the gas-phase dissociation AlHI2 → AlHI + I; CCSD(T)//ωB97X-D3(BJ) (remark: not checked against measurements); bond dissociation energy at 0 K 3.45 eV
gas-phase dissociation CHCl=CHCl → CHClCCl + H, parent molecule: (Z)-1,2-dichloroethylene; ωB97M-V//ωB97X-D3(BJ) (remark: not checked against measurements); bond dissociation energy at 0 K 4.68 eV
Co–OH bond cleavage in gas-phase Co(OH); ωB97M-V//ωB97X-D3(BJ) (remark: not checked against measurements; spin-contaminated); bond dissociation energy at 0 K 3.76 eV
gas-phase Se(CF3)Cl fragmenting into Se(CF3) and atomic chlorine; r2SCAN-D4//ωB97X-D3(BJ) (remark: not checked against measurements); bond dissociation energy at 0 K 2.63 eV
gas-phase dissociation ZnEt2(NMe3) → ZnEt2 + NMe3; B2GP-PLYP-D3(BJ)//ωB97X-D3(BJ) (remark: not checked against measurements); bond dissociation energy at 0 K 0.46 eV
gas-phase MoF(NH2) fragmenting into Mo(NH2) and atomic fluorine; PBE0-D3(BJ)//ωB97X-D3(BJ) (remark: not checked against measurements; a structure keeps a stray imaginary mode); bond dissociation energy at 0 K 5.46 eV
the gas-phase dissociation SiCl(NMe2)3 → Si(NMe2)3 + Cl; ωB97M-V//ωB97X-D3(BJ) (remark: not checked against measurements); bond dissociation energy at 0 K 5.22 eV
gas-phase dissociation Si(nPr)F2 → SiF2 + nPr; PBE0-D3(BJ)//ωB97X-D3(BJ) (remark: not checked against measurements); bond dissociation energy at 0 K 1.76 eV
gas-phase dissociation RhMe(CO) → RhMe + CO; PBE0-D3(BJ)//ωB97X-D3(BJ) (remark: not checked against measurements; a ground state's spin is unsure); bond dissociation energy at 0 K 2.13 eV
the gas-phase dissociation ZnMePh → ZnMe + Ph; r2SCAN-D4//ωB97X-D3(BJ) (remark: not checked against measurements); bond dissociation energy at 0 K 3.30 eV
dissociation of gaseous La(SiH3)3 into La(SiH3)2 and SiH3; r2SCAN-D4//ωB97X-D3(BJ) (remark: not checked against measurements); bond dissociation energy at 0 K 2.16 eV
gas-phase SnH(NH2) fragmenting into Sn(NH2) and atomic hydrogen; ωB97M-V//ωB97X-D3(BJ) (remark: not checked against measurements); bond dissociation energy at 0 K 2.70 eV
gas-phase SnF2Br fragmenting into SnF2 and atomic bromine; r2SCAN-D4//ωB97X-D3(BJ) (remark: not checked against measurements); bond dissociation energy at 0 K 1.32 eV
the gas-phase dissociation Si(OMe)3(OPh) → Si(OMe)3 + OPh; B2GP-PLYP-D3(BJ)//ωB97X-D3(BJ) (remark: not checked against measurements; spin-contaminated); bond dissociation energy at 0 K 4.75 eV
gas-phase dissociation WO(NMe2)2 → W(NMe2)2 + O; r2SCAN-D4//ωB97X-D3(BJ) (remark: not checked against measurements; a ground state's spin is unsure); bond dissociation energy at 0 K 8.28 eV
gas-phase dissociation ReMe → Re + CH3; r2SCAN-D4//ωB97X-D3(BJ) (remark: not checked against measurements); bond dissociation energy at 0 K 2.21 eV
gas-phase dissociation TaO(OMe) → Ta(OMe) + O; CCSD(T)//ωB97X-D3(BJ) (remark: not checked against measurements; spin-contaminated); bond dissociation energy at 0 K 8.19 eV
the gas-phase dissociation SnH3Br → SnH3 + Br; r2SCAN-D4//ωB97X-D3(BJ) (remark: not checked against measurements); bond dissociation energy at 0 K 3.39 eV
gas-phase IrHF fragmenting into IrH and atomic fluorine; PBE0-D3(BJ)//ωB97X-D3(BJ) (remark: not checked against measurements; a ground state's spin is unsure); bond dissociation energy at 0 K 3.84 eV
the gas-phase dissociation SiH3(StBu) → SiH2(StBu) + H; ωB97M-V//ωB97X-D3(BJ) (remark: not checked against measurements); bond dissociation energy at 0 K 3.81 eV
gas-phase SiFCl3 fragmenting into SiCl3 and atomic fluorine; CCSD(T)//ωB97X-D3(BJ) (remark: not checked against measurements); bond dissociation energy at 0 K 6.67 eV
the gas-phase dissociation BMe(NH2)2 → B(NH2)2 + CH3; CCSD(T)//ωB97X-D3(BJ) (remark: not checked against measurements); bond dissociation energy at 0 K 4.46 eV
gas-phase dissociation Ir(Me-amd) → Ir + Me-amd, Me-amd: N,N'-dimethylacetamidinato; PBE0-D3(BJ)//ωB97X-D3(BJ) (remark: not checked against measurements; includes a large, rough spin-orbit shift); bond dissociation energy at 0 K 2.92 eV
dissociation of gaseous ZrF2(NH2) into ZrF2 and NH2; r2SCAN-D4//ωB97X-D3(BJ) (remark: not checked against measurements; a ground state's spin is unsure); bond dissociation energy at 0 K 4.46 eV
dissociation of gaseous Mg(SiH3)Cl into MgCl and SiH3; r2SCAN-D4//ωB97X-D3(BJ) (remark: not checked against measurements); bond dissociation energy at 0 K 2.32 eV
dissociation of gaseous Cr(CO)5 into Cr(CO)4 and CO; ωB97M-V//ωB97X-D3(BJ) (remark: not checked against measurements); bond dissociation energy at 0 K 1.54 eV
gas-phase CrO2Cl2 fragmenting into CrOCl2 and atomic oxygen; CCSD(T)//ωB97X-D3(BJ) (remark: not checked against measurements; some of this molecule's thresholds have a large triples correction); bond dissociation energy at 0 K 4.47 eV
gas-phase dissociation Ti(NHMe)4 → Ti(NHMe)3 + NHMe; r2SCAN-D4//ωB97X-D3(BJ) (remark: not checked against measurements); bond dissociation energy at 0 K 3.44 eV
gas-phase RuClBr fragmenting into RuCl and atomic bromine; CCSD(T)//ωB97X-D3(BJ) (remark: not checked against measurements; includes a large, rough spin-orbit shift); bond dissociation energy at 0 K 3.49 eV
the gas-phase dissociation W(CO)3 → W(CO)2 + CO; r2SCAN-D4//ωB97X-D3(BJ) (remark: not checked against measurements); bond dissociation energy at 0 K 3.05 eV
gas-phase MnO2Cl fragmenting into MnO2 and atomic chlorine; r2SCAN-D4//ωB97X-D3(BJ) (remark: not checked against measurements; a ground state's spin is unsure); bond dissociation energy at 0 K 3.54 eV
gas-phase SiCl(NH3) fragmenting into Si(NH3) and atomic chlorine; CCSD(T)//ωB97X-D3(BJ) (remark: not checked against measurements); bond dissociation energy at 0 K 4.22 eV